Relaxed structures from a DFT study of Al on Si's site near the interface of SiO2 on the polar faces of Al0.25Ga0.75N

They can include metastable forms and reference structures, such as a clean host or a free molecule. Learned potentials proposed many of the starting structures, and made any amorphous part.

A periodic cell (Al41Ga118H12N150O146Si65, charge +1), relaxed in HSE06:
532
Lattice="11.0371 11.4701 0 -11.9201 11.4701 0 0.8757 -0.6175 24.9292" pbc="T T T"
N -2.991 7.169 0.521
N -9.182 8.842 0.46
N 2.322 8.829 0.456
N -3.423 18.655 0.509
N -6.858 11.065 0.609
N 4.631 11.066 0.607
N -2.071 4.159 0.707
N 3.301 5.716 0.743
N 0.167 6.449 0.726
N -6.065 7.935 0.704
N 5.43 7.931 0.712
N -2.516 15.628 0.691
N 2.848 17.186 0.731
N -0.282 17.917 0.719
N -0.71 9.564 0.848
N 1.463 11.89 0.849
N 0.595 14.863 0.848
N -5.678 16.366 0.756
N 5.794 16.36 0.753
N 1.038 3.401 0.876
N -3.693 10.319 0.876
N 7.789 10.33 0.873
N -10.036 11.894 0.894
N -1.544 12.598 0.932
N -4.696 13.377 0.878
N 6.787 13.378 0.883
N 3.695 14.156 0.941
N -1.162 21.04 0.865
N -1.103 1.137 0.951
N -7.783 14.17 0.969
Ga -1.18 7.713 1.246
Ga -7.389 9.304 1.228
Ga 4.102 9.299 1.23
Ga -1.622 19.188 1.244
Ga -3.454 5.399 1.266
Ga 1.929 7.037 1.282
Ga -4.264 8.509 1.322
Ga 7.224 8.518 1.324
Al -10.424 10.073 1.294
Al 1.072 10.065 1.264
Ga -8.172 12.325 1.329
Ga 3.313 12.316 1.328
Ga -0.764 16.169 1.34
Ga -3.889 16.88 1.255
Ga 1.478 18.506 1.272
Ga -2.462 2.397 1.422
Ga 2.792 3.978 1.448
Ga -0.321 4.705 1.359
Al 5.024 6.174 1.395
Al -1.983 10.852 1.442
Ga -5.127 11.558 1.359
Ga 6.357 11.561 1.368
Al 0.16 13.121 1.443
Ga -2.903 13.862 1.403
Ga 2.35 15.439 1.421
Al 4.576 17.642 1.38
Al 0.594 1.664 1.477
Al 9.493 10.862 1.456
Ga -6.008 14.646 1.51
Ga 5.465 14.641 1.501
N -1.194 7.729 3.227
N -7.369 9.237 3.23
N 4.116 9.236 3.238
N 1.115 9.991 3.197
N -3.882 16.93 3.246
N -1.64 19.201 3.223
N 0.667 21.465 3.212
N 0.633 1.659 3.34
N -0.3 4.706 3.307
N -3.437 5.457 3.254
N 5.011 6.229 3.299
N 1.98 7.026 3.274
N -4.316 8.49 3.269
N 7.165 8.495 3.274
N -2.025 10.798 3.317
N 9.453 10.806 3.328
N -5.143 11.568 3.31
N 6.339 11.569 3.318
N -8.188 12.339 3.302
N 3.295 12.332 3.297
N 0.195 13.119 3.312
N -2.941 13.884 3.349
N -0.746 16.17 3.285
N 4.569 17.697 3.281
N 1.535 18.494 3.259
N 2.815 4.012 3.383
N 8.541 13.888 3.365
N -6.007 14.687 3.422
N 5.472 14.684 3.415
N 2.374 15.475 3.356
Ga -2.078 4.223 3.935
Al 3.266 5.764 3.929
Ga 0.178 6.495 3.893
Ga -2.957 7.231 3.896
Al -6.053 7.997 3.865
Al 5.43 7.999 3.88
Al 2.393 8.77 3.892
Ga -0.682 9.509 3.861
Ga -3.815 10.282 3.91
Ga 7.669 10.284 3.921
Ga -6.902 11.03 3.92
Ga 4.583 11.026 3.927
Ga -9.964 11.81 3.883
Ga 1.516 11.804 3.869
Ga -1.589 12.603 3.914
Ga 9.891 12.606 3.938
Ga 3.687 14.137 3.943
Ga 0.595 14.916 3.93
Ga -2.524 15.69 3.916
Al -5.594 16.456 3.926
Al 5.884 16.456 3.919
Al 2.824 17.23 3.901
Ga -0.271 17.962 3.871
Ga -3.399 18.701 3.896
Al 1.947 20.239 3.885
Ga -1.129 20.98 3.867
Ga 1.037 3.451 3.961
Ga -4.706 13.353 3.963
Ga 6.776 13.356 3.971
Ga -7.792 14.138 3.958
N 3.236 5.779 5.841
N -6.059 8.039 5.777
N 5.423 8.042 5.8
N 2.416 8.758 5.832
N -0.687 9.527 5.817
N -9.975 11.826 5.831
N 1.507 11.823 5.821
N -5.589 16.457 5.823
N 5.896 16.46 5.815
N 2.798 17.242 5.806
N -0.246 17.938 5.847
N 1.969 20.224 5.814
N -1.135 20.996 5.817
N 1.004 3.463 5.894
N -2.022 4.234 5.883
N 0.207 6.473 5.877
N -2.94 7.261 5.852
N -3.853 10.322 5.87
N 7.637 10.323 5.88
N -6.877 11.023 5.886
N 4.61 11.019 5.899
N -1.596 12.597 5.854
N 9.889 12.599 5.874
N -4.726 13.325 5.899
N 6.763 13.327 5.907
N -7.801 14.138 5.9
N 3.684 14.137 5.883
N 0.561 14.933 5.863
N -2.474 15.702 5.865
N -3.387 18.729 5.85
Al -7.33 9.269 6.444
Ga -2.043 10.793 6.423
Ga 9.446 10.796 6.446
Ga 0.183 13.113 6.44
Ga -2.937 13.886 6.432
Ga 2.346 15.447 6.436
Al -0.731 16.186 6.434
Al 1.494 18.469 6.416
Ga 0.628 1.64 6.475
Ga 2.788 3.976 6.469
Al -0.281 4.718 6.467
Ga -3.387 5.48 6.514
Ga 5.02 6.258 6.507
Al 1.942 7.011 6.46
Ga -1.163 7.758 6.464
Ga -4.298 8.516 6.481
Ga 7.192 8.521 6.492
Al 4.151 9.268 6.468
Ga 1.069 10.05 6.457
Al -5.153 11.575 6.47
Al 6.342 11.574 6.477
Ga -8.215 12.326 6.478
Ga 3.27 12.33 6.462
Ga 8.555 13.887 6.455
Ga -6.016 14.671 6.49
Ga 5.469 14.676 6.476
Ga -3.835 16.949 6.511
Ga 4.577 17.731 6.489
Ga -1.606 19.228 6.453
Ga 0.624 21.517 6.454
N -0.734 16.165 8.32
N 1.5 18.451 8.324
N 0.663 1.601 8.421
N 2.82 3.944 8.408
N -0.276 4.699 8.355
N 1.955 7.019 8.396
N -1.184 7.792 8.416
N -4.34 8.488 8.447
N -7.293 9.249 8.36
N 4.183 9.249 8.409
N -10.402 10.111 8.423
N 1.079 10.128 8.444
N -2.043 10.781 8.365
N 9.457 10.786 8.386
N -5.163 11.602 8.368
N 6.344 11.599 8.375
N -8.242 12.372 8.435
N 3.251 12.381 8.418
N 0.215 13.079 8.383
N -2.944 13.877 8.352
N 8.555 13.88 8.376
N -6.046 14.713 8.449
N 5.444 14.721 8.431
N 2.377 15.411 8.373
N -1.629 19.257 8.403
N -3.427 5.465 8.468
N -6.409 6.26 8.485
N 5.072 6.257 8.505
N 7.16 8.497 8.459
N -3.881 16.93 8.467
Ga -1.607 12.595 8.898
Al -7.795 14.161 8.941
Al 3.693 14.177 8.911
Ga -0.31 17.954 8.93
Ga 1.951 20.251 8.912
Ga 1.042 3.412 9.047
Ga -2.046 4.189 9.019
Ga 0.133 6.491 8.968
Ga 2.377 8.825 8.973
Ga -3.838 10.294 8.953
Ga 7.679 10.3 8.991
Ga -6.916 11.057 9.016
Ga 4.587 11.08 8.995
Al -9.956 11.858 9.043
Al 1.53 11.888 9.016
Ga 9.883 12.593 8.964
Ga -4.704 13.397 9.016
Ga 6.787 13.406 9.007
Ga 0.596 14.895 8.992
Ga -2.499 15.653 8.994
Ga 2.847 17.173 9.014
Ga 3.295 5.701 9.058
Ga -2.954 7.258 9.098
Al -6.053 8.02 9.134
Al 5.462 8.007 9.133
Ga -0.696 9.563 9.054
Al -5.591 16.433 9.143
Al 5.894 16.445 9.123
Ga -3.383 18.717 9.098
Ga -1.129 21.021 9.069
N 3.671 14.236 10.745
N -1.614 12.601 10.799
N -7.816 14.192 10.779
N -2.035 4.125 10.932
N 0.155 6.508 10.895
N -3.841 10.296 10.874
N 7.718 10.31 10.912
N 1.557 12.013 10.932
N 9.87 12.607 10.868
N 0.544 14.844 10.945
N -2.479 15.586 10.904
N -0.267 17.982 10.86
N 1.927 20.179 10.855
N 0.995 3.327 10.997
N 3.234 5.692 11.045
N -2.932 7.264 11.041
N 2.519 8.561 11.001
N -0.701 9.621 11.043
N -6.947 11.033 11.009
N 4.567 11.064 10.994
N -9.924 11.874 10.997
N -4.643 13.398 10.979
N 6.831 13.411 10.96
N 2.774 17.209 11.002
N -3.342 18.703 11.044
N -6.14 8.087 11.122
N 5.44 8.062 11.123
N -5.601 16.408 11.113
N 5.891 16.428 11.087
N -1.079 21.059 11.075
Al 1.453 18.443 11.164
Al 1.876 6.853 11.288
Ga -2.13 10.853 11.409
Al 0.085 13.109 11.449
Al 4.141 9.344 11.548
Ga 9.46 10.851 11.514
Ga -5.144 11.6 11.509
Ga 6.394 11.617 11.508
Ga -8.116 12.472 11.498
Ga 3.39 12.518 11.47
Al -2.865 13.851 11.515
Al 8.597 13.858 11.545
Ga 5.399 14.584 11.544
Ga -0.73 16.185 11.495
Al 0.555 1.553 11.556
Ga -0.286 4.68 11.553
Ga -10.294 10.069 11.558
Ga -6.09 14.555 11.585
Ga 2.318 15.385 11.614
Ga 2.767 3.864 11.664
Ga -3.305 5.428 11.666
Ga -4.278 8.54 11.654
Ga 7.289 8.542 11.661
Al -7.528 9.347 11.659
Ga -3.752 16.873 11.659
Ga -1.559 19.22 11.747
Ga 4.992 6.215 11.846
Ga -1.149 7.769 11.751
Ga 0.77 10.536 11.823
Ga 4.54 17.703 11.785
O 2.302 9.461 12.196
O -0.121 12.042 12.974
O -6.845 13.46 13.041
O 4.62 13.452 12.99
O -8.745 9.757 13.124
O -2.329 13.536 13.146
H 2.34 15.207 13.132
O 0.234 0.943 13.162
H 2.803 3.744 13.187
O 8.881 13.609 13.234
O -0.091 5.206 13.279
H -0.941 7.926 13.266
O -4.939 11.441 13.275
O 6.529 11.422 13.281
O -0.575 16.547 13.252
H -1.359 19.304 13.27
O -2.767 5.264 13.379
O -4.019 8.907 13.425
O 7.57 8.922 13.426
O -3.266 16.61 13.376
O 4.543 17.54 13.61
O 4.929 6.137 13.668
O -2.391 10.957 13.682
O 9.091 11.047 13.753
Si -1.516 12.365 13.87
Si 9.862 12.559 13.949
Si -3.996 10.391 14.014
Si 7.525 10.405 14.015
Si -1.395 5.273 14.218
Si -1.875 16.586 14.185
O 4.225 10.305 14.521
Si 4.747 13.789 14.589
O 2.783 19.139 14.604
Si -8.46 9.257 14.696
Si -6.752 13.696 14.665
O 5.894 14.951 14.679
O -5.577 14.82 14.872
Si 3.676 17.821 14.937
O -7.046 9.947 14.991
Si 4.2 6.319 15.109
O -8.234 14.122 15.149
O 3.273 14.169 15.112
O -1.291 4.033 15.242
O 3.025 5.181 15.248
O -1.446 6.581 15.21
O 3.497 7.742 15.181
O -1.793 15.319 15.186
O 2.544 16.674 15.162
O -1.848 17.879 15.183
O -1.1 12.782 15.357
O -0.847 1.469 15.476
O 6.815 10.42 15.495
O -4.535 10.47 15.54
Si 5.291 10.983 15.529
O -6.357 12.417 15.549
O 5.23 12.579 15.551
O 0.712 14.669 15.563
Al 3.313 9.338 15.668
O 1.145 3.235 15.769
O -9.57 9.533 15.839
Si 2.222 15.211 15.757
Si 2.692 3.719 15.85
O -3.794 5.601 15.865
Si -6.08 10.874 15.892
Si -0.819 14.3 15.932
Si -0.428 2.95 16.037
Si 6.624 15.562 16.003
O -4.133 16.868 15.983
O 1.722 9.629 16.123
Si -4.781 15.37 16.18
O -6.493 6.557 16.328
Si -2.598 6.639 16.327
Si -2.978 17.998 16.312
O 5.184 6.283 16.437
O 8.6 8.126 16.472
O -2.977 8.197 16.645
O 7.648 14.491 16.631
O -1.001 20.951 16.555
O -0.779 9.664 16.72
O -3.735 14.274 16.754
O 4.495 10.376 16.955
O 5.42 15.705 17.081
Si 9.465 9.265 17.25
Si 0.509 20.797 17.15
Si 0.714 9.394 17.326
O 2.429 15.269 17.33
O 3.04 3.75 17.406
O -6.495 10.573 17.412
O 8.635 10.65 17.423
O -5.889 15.503 17.358
Si -2.186 9.357 17.465
O -1.24 14.322 17.503
O -0.95 2.982 17.584
Si 5.081 17.185 17.645
Si 5.643 5.538 17.813
O -2.085 6.076 17.758
O -3.127 10.639 17.765
O -2.42 17.59 17.774
O 0.667 19.358 17.924
Si -2.528 2.888 18.005
O 0.839 7.902 18.009
Si -2.776 14.277 18.074
O -10.188 10.505 18.229
O 1.112 10.511 18.445
O -4.63 6.195 18.494
O 6.965 6.104 18.608
Si 4.707 10.854 18.589
O 6.281 11.137 18.614
Si 7.872 11.366 18.679
O 8.196 12.936 18.685
Si 2.618 16.021 18.722
O 3.88 17.037 18.702
Si 3.08 4.551 18.785
O -2.094 20.317 18.772
O 1.785 5.512 18.913
O 4.409 5.486 18.851
Si -3.13 5.671 18.93
O -1.666 8.94 18.949
Si -6.614 11.062 18.948
O 3.895 12.228 18.895
O -3.012 4.052 19.04
O -2.963 12.951 18.954
O -3.21 15.511 19.037
O 1.325 16.948 19.023
Si -3.418 17.116 18.958
Si -3.562 11.469 19.103
O -7.568 12.37 19.061
Si 1.259 6.992 19.292
O -5.134 11.534 19.346
Si 0.95 18.5 19.298
O 4.268 9.634 19.57
O 2.906 14.785 19.705
O -7.144 9.793 19.822
Si -10.393 11.01 19.772
O 3.175 3.361 19.859
O 2.491 7.745 20.012
O 8.424 10.67 20.04
Si 1.097 11.06 19.959
Si 3.122 13.214 19.98
O 2.231 19.185 20.003
O 2.011 1.054 20.056
Si 9.782 9.801 20.087
O 11.003 10.855 20.142
O 1.624 12.58 20.089
Si -8.455 13.266 20.1
O -2.646 6.375 20.298
O 0.017 6.752 20.322
Si -1.623 9.805 20.327
O -2.945 17.815 20.323
O -0.324 18.435 20.317
O -2.946 10.711 20.397
O -0.404 10.852 20.504
Si 3.192 9.035 20.668
Si -8.286 9.066 20.717
O -9.548 10.077 20.782
O 2.099 10.199 20.881
Si -1.379 7.021 21.078
Si -1.743 18.594 21.07
O 4.037 13.266 21.302
O -2.061 20.175 21.255
O -1.531 8.604 21.376
O -7.613 13.314 21.477
O -6.146 11.21 22.122
O 5.367 11.161 22.089
O 3.657 8.592 22.166
O -7.876 8.668 22.242
Si 4.839 12.605 22.52
O -1.44 6.395 22.595
Si -6.691 12.631 22.594
O -1.799 17.98 22.6
O 5.365 4.221 23.235
O -5.351 8.633 23.179
O 6.134 8.637 23.2
O 0.007 4.282 23.314
O 1.588 7.306 23.263
O 6.016 13.403 23.302
O 4.893 15.642 23.252
O -0.447 15.761 23.292
O 1.103 18.795 23.277
O -1.268 1.92 23.405
O -2.7 4.093 23.419
O 2.768 4.696 23.374
O -4.104 6.239 23.429
O 7.409 6.263 23.418
O -5.5 13.426 23.357
O -1.704 13.385 23.397
O -3.137 15.568 23.393
O 2.308 16.179 23.358
O 1.551 0.888 23.536
Si 2.76 8.352 23.528
Ga -5.466 10.371 23.548
O 1.102 12.303 23.498
O 4.675 6.623 23.577
O -2.774 8.307 23.627
O 8.716 8.343 23.607
O -1.153 10.323 23.644
O 10.348 10.345 23.649
Ga 6.038 10.376 23.552
O -3.72 10.892 23.611
O 7.778 10.916 23.599
O 4.23 18.077 23.555
Si 2.247 19.86 23.57
Ga 1.207 5.569 23.698
Si -2.551 6.72 23.719
O -9.466 9.879 23.706
O 2.112 9.852 23.67
O 3.677 12.186 23.651
Ga -4.899 15.19 23.727
Ga 6.57 15.173 23.718
Ga 0.746 17.05 23.69
Si -2.959 18.233 23.702
Si -1.264 3.463 23.819
O -7.797 12.147 23.755
Si -1.707 14.931 23.803
Ga -0.192 0.592 23.897
Si 4.214 5.082 23.871
Si -5.341 7.235 23.859
Si 6.157 7.235 23.867
Ga -0.642 12.04 23.875
Si 3.758 16.545 23.86
Si -2.622 9.837 24.038
Si 8.876 9.864 24.034
Si 2.312 11.417 24.013
Si -9.199 11.429 24.067
H 1.942 2.766 24.782
H 0.103 9.037 24.758
H -3.859 12.727 24.784
H 7.636 12.724 24.788
H 1.499 14.237 24.753
H -0.343 20.524 24.775
H -6.821 13.587 24.885
H 4.648 13.562 24.855
